Crystal	Space group	Case	Functional	Calculated band gap [eV]	lab value
HfMn2As2	I4/mmm	on the lattice of HfMn2P2	PBEsol+DMFT	0.0	-
NiSi (nickel monosilicide)	Pmmn, orthorhombic	[010], [100] shear strain component = +5.4%	r²SCAN	0.0	unstrained NiSi (Pnma): band gap 0 eV (metallic, no gap)